DFT results

## perovskite CaCoH<sub>3</sub>
DFT (r2SCAN) results
computed direct gap E<sub>g</sub>^dir: 2.01 eV

## AgAl<sub>3</sub>Te<sub>5</sub> (P2<sub>1</sub>, #4)
hybrid DFT (HSE06) results
computed direct gap E<sub>g</sub>^dir: 2.45 eV

## α-stannous oxide (P4/nmm, #129)
hybrid DFT (HSE06) results
computed direct gap E<sub>g</sub>^dir: 2.72 eV
measured: smallest direct gap = 2.27 eV

## LiFeF<sub>4</sub> (P2/c, #13)
DFT (r2SCAN) results
computed direct gap E<sub>g</sub>^dir: 2.80 eV

## Ba2TaMoO6 (Pmma)
DFT (r2SCAN) results
computed direct gap E<sub>g</sub>^dir: 0.51 eV

## Mg<sub>2</sub>NiMn<sub>3</sub>O<sub>8</sub> (C2/m, #12)
DFT (r2SCAN) results
computed direct gap E<sub>g</sub>^dir: 0.64 eV

## chromium(III) arsenate (Cmmm, #65)
r2SCAN+U results
computed direct gap E<sub>g</sub>^dir: 1.89 eV

## NbI<sub>2</sub>Br<sub>2</sub> (Cm, #8)
hybrid DFT (HSE06) results
computed direct gap E<sub>g</sub>^dir: 1.09 eV

## α-lithium iodate
hybrid DFT (HSE06) results
computed direct gap E<sub>g</sub>^dir: 5.22 eV

## Li<sub>3</sub>Al<sub>2</sub>(PO<sub>4</sub>)<sub>3</sub> (C2, #5)
hybrid DFT (HSE06) results
computed direct gap E<sub>g</sub>^dir: 7.26 eV

## SeO<sub>2</sub>Cl<sub>2</sub> (P2<sub>1</sub>/c, #14)
r2SCAN+D4 results
computed direct gap E<sub>g</sub>^dir: 3.34 eV

## mercuric telluride (C2/c, #15)
hybrid DFT (HSE06) results
computed direct gap E<sub>g</sub>^dir: 1.43 eV
measured: HgTe (F-43m): band gap = 0.0 eV (300 K)